DFT results

Co2Cu(001) surface (P2/m, #10), 12.1 Å thick film
functional: PBEsol
density of states within about 0.2 eV of the Fermi level: 1.072 states/eV per atom
spin polarisation near the Fermi level: -68.79 %
largest spin moment on one atom: 1.750 μB

TiMoC(100) surface (I-4m2, #119), 6.3 Å thick film
functional: r²SCAN
density of states within about 0.2 eV of the Fermi level: 0.682 states/eV per atom

Pd2GaSb(100) surface (Pmn21, #31), 5.6 Å thick film
functional: PBEsol
density of states within about 0.2 eV of the Fermi level: 0.543 states/eV per atom

TiMo2(010) surface (P21/m, #11), 4.4 Å thick film
functional: PBE
density of states within about 0.2 eV of the Fermi level: 1.423 states/eV per atom